Computed values

C_i–V_Cu in CuAl2 (copper dialuminide) (I4/mcm, No. 140) was studied in PBEsol (remark: not checked against measurements), where its ΔEf relative to the most stable C site (Cu-rich limit set by E_f = 0 for a native defect) equals 0.97 eV, its ΔEf relative to the most stable C site (Al-rich limit set by E_f = 0 for a native defect) equals 0.08 eV and its defect formation energy relative to the lowest-energy C site, with chemical potentials halfway between their extremes equals 0.52 eV.
Within RPBE ΔSCF on r²SCAN+rVV10 geometries, a surface Co atom (bonded to H and 9 Co; level with the adsorbate-free surface's top heavy atom; one of 2 alike) beside reacted SiH3Cl (split into ClH2Si (on Co) and H (on Co)) on pristine Co(0001) (surface coverage 1.19 nm⁻²) (remark: its lab check passed, but had no case like this; its calibration, in a metal, may not carry over; other products may be lower; about the mean of a spin-split line) is found to have a Co 2p3/2 core-level binding energy relative to EF (calibrated against one experimental peak) of 778.16 eV.